- ZnAu9Mg2 [P4/mmm], neutral magnesium monovacancy, periodic cell with 24 atoms: r2SCAN average DOS within approximately ±0.4 eV of the Fermi level 0.288 states/eV per atom
- Al2Ir2Mn3Ti [P-4m2], titanium-site vanadium, 1 of 4 replaced: PBEsol (remark: doubtful) average DOS within approximately ±0.4 eV of the Fermi level 0.549 states/eV per atom, electron spin polarization in an energy window around EF 71.36 %, net μ_spin per cell 5.162 Bohr magnetons, largest single-site spin moment (m_max) 2.709 Bohr magnetons
- Ni3Ta [Pm-3n], tantalum-site titanium, 1 of 8 replaced: v2-sregTM average DOS within approximately ±0.4 eV of the Fermi level 0.882 states/eV per atom
- Rh2CaP2 [I4/mmm]: OFR2 average DOS within approximately ±0.4 eV of the Fermi level 0.528 states/eV per atom
- Sc3Ca2Li3 [Amm2]: PBEsol average DOS within approximately ±0.4 eV of the Fermi level 1.357 states/eV per atom, Γ-point frequency of the computational cell's topmost phonon branch 320.5 cm-1
- Ti4GaSn [P-6m2]: PBEsol average DOS within approximately ±0.4 eV of the Fermi level 1.007 states/eV per atom
- C14 Laves phase Tc2Sc: HSE06 average DOS within approximately ±0.4 eV of the Fermi level 0.670 states/eV per atom
- CaPd2Sn [Pmmn], neutral Pd-on-Sn antisite, 32-atom cell: optB88-vdW average DOS within approximately ±0.4 eV of the Fermi level 0.421 states/eV per atom
- NaBa3Ru2O9 [P-3m1]: r2SCAN average DOS within approximately ±0.4 eV of the Fermi level 0.626 states/eV per atom
- Ru6LaBa2Sb6 [Fmmm]: r2SCAN average DOS within approximately ±0.4 eV of the Fermi level 0.453 states/eV per atom, mixing enthalpy with respect to I4/mmm BaRu2Sb2 and I4/mmm LaRu2Sb2 22.27 meV/atom
- AlCo2Si2 [P-3m1], cobalt-site molybdenum, 8.33% Mo substitution: PBEsol average DOS within approximately ±0.4 eV of the Fermi level 0.410 states/eV per atom
- Au2IrSc [P4/mmm], neutral interstitial hydrogen atom, periodic cell with 32 atoms: r2SCAN average DOS within approximately ±0.4 eV of the Fermi level 0.191 states/eV per atom
- VNb4C2N3 [P3m1], vanadium-site iron, 1 of 4 replaced: r²SCAN+rVV10 average DOS within approximately ±0.4 eV of the Fermi level 0.370 states/eV per atom
- Nb4Ta8Si4C15P [P3m1]: r²SCAN+SOC average DOS within approximately ±0.4 eV of the Fermi level 0.364 states/eV per atom
- OsZrAs [P31m]: rSCAN (remark: doubtful: the cell's symmetry or starting geometry may have kept it from a lower structure) average DOS within approximately ±0.4 eV of the Fermi level 0.461 states/eV per atom
- TaHf3Se8 [P-3m1], neutral tantalum interstitial, periodic cell with 36 atoms: rVV10 average DOS within approximately ±0.4 eV of the Fermi level 0.405 states/eV per atom